First-principles data

Calculations on Ga2SeTe2 (space group Cm, No. 8) with r²SCAN yield a volume per atom of 30.2 A^3/atom.

With HSE06, we obtain for the lanthanum tungsten carbide LaW8C9 (space group R3m, No. 160) (close dopant pair) (remark: doubtful: it includes the strain energy of another functional's geometry) a pair binding energy (negative = bound) of -3.921 eV.

Calculations on Mg2Sc2Pd (space group I4/mmm) with PBEsol yield a mean density of states in a window of roughly ±0.2 eV centred on EF of 0.678 states/eV per atom, an arithmetic mean of the Voigt and Reuss shear moduli of 34.60 GPa, an E_VRH of 87.15 GPa, a single-crystal elastic constant C11 of 112.3 GPa, a single-crystal elastic constant C12 of 33.82 GPa and a single-crystal elastic constant C13 of 45.14 GPa.

Calculations on the A-lanthanum(III) oxide (10-11) surface (11.8 Å thin film) with HSE06 yield an ionization energy of 2.81 eV.